Simulation summary

crystal & symmetry & system & theory & result \\
\hline
Si$_{3}$Ru$_{2}$C$_{2}$N$_{3}$ & R3m & at 16 gigapascals & PET-OMat-S (machine-learned potential) & V/N 8.6 Å³/atom \\
LaZnGa$_{2}$Al$_{4}$ & P4/mmm & - & vdW-DF-C09 & calculated band gap E$_{g}$ 0.00 eV \\
La$_{3}$AsS$_{3}$ & P2$_{1}$/m & [001] axis strained uniaxially by -1.6% & PBEsol & strain energy E$_{s}$ 1.689 meV per atom; uniaxial stress (tension positive) -1.207 GPa \\
MnFe5CoNi & Immm & - & PBEsol & V/N 11.0 Å³/atom \\